DFT results

| compound | space group | system | theory | remark | average electron effective mass [m0] |
|---|---|---|---|---|---|
| ScInO3 | R3c | - | rSCAN | doubtful | 0.40 |
| O8Sr3V2 | R-3m, #166 | uniaxially strained by +2.4% along [0001], zero transverse strain | DFT (PBEsol) | - | 2.02 |
| Ba2NF | P-3m1 | +4.5% biaxial strain in the (0001) plane | GLLB-SC | - | 0.37 |
| Ba3O9Ti2Zr | Pmm2, #25 | - | SCAN | - | 0.81 |
| Mg2TiO4 | Fd-3m | on the lattice of Mg2SiO4 | AM05 | - | 2.04 |
| Al4As3Sb | R3m, #160 | - | DFT (LDA) | doubtful | 0.32 |
| vacancy-ordered double perovskite Br6K2Sn | Fm-3m, #225 | cell parameters taken from K2SeBr6 | DFT (PBEsol) | - | 0.25 |
| GeO6Si2 | C222, #21 | +1.6% (001) biaxial strain | DFT (PBEsol) | - | 0.54 |
| Ba2O6TiZr | Pmm2, #25 | -2% (001) biaxial strain | DFT (PBEsol) | - | 0.68 |
| Mo3S4Se4W | P3m1, #156 | -2% (0001) biaxial strain | GFN1-xTB (tight binding) | doubtful: it relaxed to a cell whose proportions differ from the given one's by over 8% | 1.13 |
| Ba2PbTiO6 | Fm-3m | - | DFT (PBEsol) | - | 0.37 |
| CF5Y3 | P-62m, #189 | - | DFT (r2SCAN) | doubtful | 0.65 |
| Li3PO4 | I4/mmm | - | DFT (PBE) | - | 1.07 |
| Cs2Zn3N2S | P6/mmm | - | PBE+D3(BJ) | doubtful: the gap is so narrow that the bands may be inverted | 0.23 |
| LiNaNb2O6 | R3, #146 | - | DFT (PBE) | doubtful | 1.57 |
| MoS4W | - | two-dimensional (2D) nanosheet, in-plane uniaxial ε = +0.75%, ⊥ shortest lattice translation | GFN1-xTB (tight binding) | - | 0.48 |